one-shot HSE06 on r2SCAN+rVV10 orbitals and geometries predicts that an unsupported 8-cation-layer (110) slab cleaved from ferroelectric o-ZrO$_2$ (Pca21) (polar axis c, with 3 HF taken up on each face per 37 Å² cell) (remark: not checked against measurements; sensitive to the arrangement of H) has a change in ionization potential relative to the bare film (from the bulk VBM, averaged over both surfaces) of 1.76 eV.

one-shot HSE06 on r2SCAN+rVV10 orbitals and geometries gives an m-HfO$_2$ (111) slab in vacuum (P21/c, 5 cation layers) (with 6 H2O taken up on each face per 49 Å² cell) (remark: not checked against measurements; some molecules are loosely bound and turn easily; sensitive to the arrangement of H) a change in ionization potential relative to the bare film (from the bulk VBM, averaged over both surfaces) of -1.36 eV.